When BaSHI (P6_3mc) is calculated with at 0 K, r2SCAN+rVV10, the maximum clamped Pockels coefficient r^S is 4.20 pm/V, the maximum n³r (clamped) is 24.2 pm/V and the maximum clamped electro-optic figure of merit n³r/ε (ε along the field) is 3.95 pm/V.
When AgCdAlTe3 (Cm) is calculated with at 0 K, r2SCAN, the maximum clamped Pockels coefficient r^S is 7.77 pm/V, the maximum clamped electro-optic figure of merit n³r/ε (ε along the field) is 16.34 pm/V and the maximum n³r (clamped) is 167.1 pm/V.
We ran at 0 K, r2SCAN on BeRbPO4 (Pna2_1) and found that its maximum clamped Pockels coefficient r^S is 0.66 pm/V, its largest clamped electro-optic figure of merit n³r/ε with ε along the field is 0.39 pm/V and its maximum clamped electro-optic figure of merit n³r is 2.52 pm/V.
When CH2ON4 (P4_12_12) is calculated with at 0 K, r2SCAN+rVV10, the maximum clamped Pockels coefficient r^S is 0.54 pm/V, the maximum n³r (clamped) is 2.1 pm/V and the maximum clamped electro-optic figure of merit n³r/ε (ε along the field) is 0.61 pm/V.
When BaMg3GeN4 (Cm) is calculated with at 0 K, r2SCAN, the maximum clamped Pockels coefficient r^S is 4.51 pm/V, the maximum clamped electro-optic figure of merit n³r/ε (ε along the field) is 3.66 pm/V and the maximum n³r (clamped) is 57.4 pm/V.
We ran at 0 K, r2SCAN+rVV10 on SnRb2O2 (P2_12_12_1) and found that its maximum clamped Pockels coefficient r^S is 0.56 pm/V, its maximum n³r (clamped) is 3.9 pm/V and its maximum clamped electro-optic figure of merit n³r/ε (ε along the field) is 0.59 pm/V.
When Zn4MgO5 (P3m1) is calculated with at 0 K, r2SCAN, the maximum clamped Pockels coefficient r^S is 3.96 pm/V, the largest clamped electro-optic figure of merit n³r/ε with ε along the field is 3.55 pm/V and the maximum clamped electro-optic figure of merit n³r is 30.7 pm/V.
We ran at 0 K, r2SCAN+rVV10 on Ag2S3 (Fdd2) and found that its maximum clamped Pockels coefficient r^S is 2.42 pm/V, its maximum n³r (clamped) is 50.7 pm/V and its maximum clamped electro-optic figure of merit n³r/ε (ε along the field) is 5.56 pm/V.
We ran at 0 K, the Pockels tensor on CaAgPO4 (Cmcm) and found that its maximum clamped Pockels coefficient r^S is 0.00 pm/V, its largest clamped electro-optic figure of merit n³r/ε with ε along the field is 0.00 pm/V and its maximum clamped electro-optic figure of merit n³r is 0.0 pm/V.
When Cd4HgTe5 (I-4) is calculated with at 0 K, r2SCAN, the maximum clamped Pockels coefficient r^S is 10.02 pm/V, the maximum clamped electro-optic figure of merit n³r is 247.5 pm/V and the largest clamped electro-optic figure of merit n³r/ε with ε along the field is 19.52 pm/V.
When α-BeO is calculated with at 0 K, r2SCAN, the maximum clamped Pockels coefficient r^S is 1.38 pm/V, the largest clamped electro-optic figure of merit n³r/ε with ε along the field is 0.95 pm/V and the maximum clamped electro-optic figure of merit n³r is 7.13 pm/V.
When CaSHI (P6_3mc) is calculated with at 0 K, r2SCAN+rVV10, the maximum clamped Pockels coefficient r^S is 4.16 pm/V, the maximum n³r (clamped) is 25.9 pm/V and the maximum clamped electro-optic figure of merit n³r/ε (ε along the field) is 5.31 pm/V.
When Sn3WP6O24 (R3) is calculated with at 0 K, r2SCAN+rVV10, the maximum clamped Pockels coefficient r^S is 1.82 pm/V, the maximum n³r (clamped) is 9.4 pm/V and the maximum clamped electro-optic figure of merit n³r/ε (ε along the field) is 1.23 pm/V.
We ran at 0 K, r2SCAN on ZnCd2Se2S (Cmc2_1) and found that its maximum clamped Pockels coefficient r^S is 3.04 pm/V, its maximum clamped electro-optic figure of merit n³r/ε (ε along the field) is 4.57 pm/V and its maximum n³r (clamped) is 45.4 pm/V.
When BeAl2SiN4 (I-42m) is calculated with at 0 K, r2SCAN+rVV10, the maximum clamped Pockels coefficient r^S is 0.78 pm/V, the maximum n³r (clamped) is 6.9 pm/V and the maximum clamped electro-optic figure of merit n³r/ε (ε along the field) is 0.80 pm/V.
We ran at 0 K, r2SCAN+rVV10 on SnLi2TeO6 (Pnn2) and found that its maximum clamped Pockels coefficient r^S is 0.80 pm/V, its maximum n³r (clamped) is 5.0 pm/V and its maximum clamped electro-optic figure of merit n³r/ε (ε along the field) is 0.42 pm/V.